DFT results

* Na2GeS3 (space group P21/c): a photodiode's simulation (drift-diffusion, with HSE06's gap and AMSET on r2SCAN's bands) (remark: for evenly absorbed light, since the calculation absorbs none) photodiode cut-off frequency 0.80 GHz, saturation photocurrent density 173.1 A/cm²
* InTeCl (space group P21/c): a photodiode's simulation (drift-diffusion, with HSE06's gap and AMSET on r2SCAN's bands) (remark: for evenly absorbed light, since the calculation absorbs none) photodiode cut-off frequency 0.30 GHz, saturation photocurrent density 82.0 A/cm²
* α-strontium cyanamide: a photodiode's simulation (drift-diffusion, with HSE06's gap and AMSET on r2SCAN's bands) photodiode cut-off frequency 1.27 GHz, product of 3 dB bandwidth and QE 1.27 GHz, saturation photocurrent density 66.54 A/cm², QE (λ = 193 nm) 100 %
* Mg3TeO6 (space group R-3): a photodiode's simulation (drift-diffusion, with HSE06's gap and AMSET on r2SCAN's bands) photodiode cut-off frequency 7.58 GHz, product of 3 dB bandwidth and QE 7.58 GHz, saturation photocurrent density 546.8 A/cm², QE (λ = 193 nm) 100 %
* copper antimony ditelluride (space group Pnma), wavelength: 940, thickness: 800, diameter: 10, bias: 2.8, gap: HSE06, bands: hse06: a photodiode's simulation (drift-diffusion, with HSE06's gap and carriers and r2SCAN+rVV10's spectrum) photodiode cut-off frequency 16.22 GHz, QE (λ = 940 nm) 100 %, product of 3 dB bandwidth and QE 16.22 GHz, saturation photocurrent density 6141.6 A/cm²
* CaSnO3 (space group Pnma): a photodiode's simulation (drift-diffusion, with HSE06's gap and AMSET on r2SCAN's bands) photodiode cut-off frequency 8.88 GHz, product of 3 dB bandwidth and QE 8.88 GHz, saturation photocurrent density 1722.6 A/cm², QE (λ = 266 nm) 100 %
* strontium lutetium copper sulfide (SrLuCuS3) (space group Cmcm): a photodiode's simulation (drift-diffusion, with HSE06's gap and AMSET on r2SCAN's bands) (remark: for evenly absorbed light, since the calculation absorbs none) photodiode cut-off frequency 5.61 GHz, saturation photocurrent density 2296.2 A/cm²
* germanium diselenide (space group Fdd2): a photodiode's simulation (drift-diffusion, with HSE06's gap and AMSET on r2SCAN's bands) photodiode cut-off frequency 1.96 GHz, product of 3 dB bandwidth and QE 1.45 GHz, saturation photocurrent density 865.3 A/cm²
* Ag3KTeSe (space group P-1), wavelength: 780, thickness: 2000, diameter: 20, bias: 3, gap: HSE06, bands: semilocal: a photodiode's simulation (drift-diffusion, with HSE06's gap and AMSET on r2SCAN's bands) photodiode cut-off frequency 3.92 GHz, QE (λ = 780 nm) 100 %, product of 3 dB bandwidth and QE 3.92 GHz, saturation photocurrent density 310.8 A/cm²
* ErPO4 (space group I41/amd): a photodiode's simulation (drift-diffusion, with HSE06's gap and AMSET on r2SCAN's bands) (remark: for evenly absorbed light, since the calculation absorbs none) photodiode cut-off frequency 0.58 GHz, saturation photocurrent density 174.5 A/cm²
* Na2Ge2S5 (space group Cmcm): a photodiode's simulation (drift-diffusion, with HSE06's gap and AMSET on r2SCAN's bands) (remark: for evenly absorbed light, since the calculation absorbs none) photodiode cut-off frequency 0.37 GHz, saturation photocurrent density 93.5 A/cm²
* Ba2TeF2 (space group I4/mmm): a photodiode's simulation (drift-diffusion, with HSE06's gap and AMSET on r2SCAN's bands) photodiode cut-off frequency 0.70 GHz, product of 3 dB bandwidth and QE 0.70 GHz, saturation photocurrent density 56.1 A/cm², QE (λ = 193 nm) 100 %
* iron arsenic sulfide (space group P21/c): a photodiode's simulation (drift-diffusion, with HSE06's gap and AMSET on r2SCAN's bands) photodiode cut-off frequency 1.07 GHz, product of 3 dB bandwidth and QE 1.07 GHz, saturation photocurrent density 118.5 A/cm², QE (λ = 355 nm) 100 %
* melilite-type ZnSr2Ge2OS6: a photodiode's simulation (drift-diffusion, with HSE06's gap and AMSET on r2SCAN's bands) (remark: for evenly absorbed light, since the calculation absorbs none) photodiode cut-off frequency 0.50 GHz, saturation photocurrent density 95.2 A/cm²
* In2Te5(I) (space group Cc): a photodiode's simulation (drift-diffusion, with HSE06's gap and AMSET on r2SCAN's bands) photodiode cut-off frequency 2.18 GHz, product of 3 dB bandwidth and QE 2.18 GHz, saturation photocurrent density 412.6 A/cm², QE (λ = 670 nm) 100 %
* silver cadmium aluminum telluride (AgCdAlTe3) (space group Cm): a photodiode's simulation (drift-diffusion, with HSE06's gap and AMSET on r2SCAN's bands) photodiode cut-off frequency 11.99 GHz, product of 3 dB bandwidth and QE 11.99 GHz, saturation photocurrent density 462.2 A/cm², QE (λ = 355 nm) 100 %
* Cd2AgBO4 (space group I-42m): a photodiode's simulation (drift-diffusion, with HSE06's gap and AMSET on r2SCAN's bands) photodiode cut-off frequency 3.89 GHz, product of 3 dB bandwidth and QE 3.89 GHz, saturation photocurrent density 203.2 A/cm², QE (λ = 355 nm) 100 %
* Ba3Sb2S7 (space group C2/c): a photodiode's simulation (drift-diffusion, with HSE06's gap and AMSET on r2SCAN's bands) photodiode cut-off frequency 0.28 GHz, product of 3 dB bandwidth and QE 0.28 GHz, saturation photocurrent density 17.9 A/cm², QE (λ = 355 nm) 100 %
* potassium indium telluride (KInTe2) (space group I4/mcm): a photodiode's simulation (drift-diffusion, with HSE06's gap and AMSET on r2SCAN's bands) (remark: for evenly absorbed light, since the calculation absorbs none) photodiode cut-off frequency 0.91 GHz, saturation photocurrent density 157.6 A/cm²
* BaLaCuTe3 (space group Pnma): a photodiode's simulation (drift-diffusion, with HSE06's gap and AMSET on r2SCAN's bands) photodiode cut-off frequency 1.03 GHz, product of 3 dB bandwidth and QE 1.03 GHz, saturation photocurrent density 57.4 A/cm², QE (λ = 355 nm) 100 %
* calcium zirconium oxide (Ca2ZrO4) (space group Pbam): a photodiode's simulation (drift-diffusion, with HSE06's gap and AMSET on r2SCAN's bands) (remark: for evenly absorbed light, since the calculation absorbs none) photodiode cut-off frequency 1.52 GHz, saturation photocurrent density 984.3 A/cm²
* 2H-tungsten ditelluride: a photodiode's simulation (drift-diffusion, with HSE06's gap and carriers and r2SCAN+rVV10's spectrum) photodiode cut-off frequency 26.38 GHz, product of 3 dB bandwidth and QE 26.37 GHz, saturation photocurrent density 1981.0 A/cm², QE (λ = 850 nm) 100 %
* strontium calcium oxide (SrCa5O6) (space group C2/m): a photodiode's simulation (drift-diffusion, with HSE06's gap and AMSET on r2SCAN's bands) photodiode cut-off frequency 4.24 GHz, product of 3 dB bandwidth and QE 4.24 GHz, saturation photocurrent density 504.9 A/cm², QE (λ = 193 nm) 100 %
* Ca4SbBr5 (space group C2/m), wavelength: 355, thickness: 2000, diameter: 80, bias: 5, gap: HSE06, bands: semilocal, electron mobility: 5, hole mobility: 2.6, permittivity: 10: a photodiode's simulation (drift-diffusion from r2SCAN+rVV10 and HSE06, with an input set by hand) (remark: with an input set by hand) photodiode cut-off frequency 0.36 GHz, QE (λ = 355 nm) 100 %, product of 3 dB bandwidth and QE 0.36 GHz, saturation photocurrent density 23.8 A/cm²